Computed values

* α-cristobalite SiO2(101) surface with 4.9 single silanol groups per nm², band of the rock of CH3 bonded to N (the higher in wavenumber of 2 such; one mode per cell) at the reacting site after the step O-HfCl3* + Me2NNH2 → O-HfCl2(NHNMe2)* + HCl (earlier: HfCl4 binds at O-H and loses Cl as HCl), cell area 1.6 nm²: r2SCAN+rVV10 (remark: not checked against measurements; the product may have lower forms) infrared intensity (per cell, field normal to the surface) 2.0 km/mol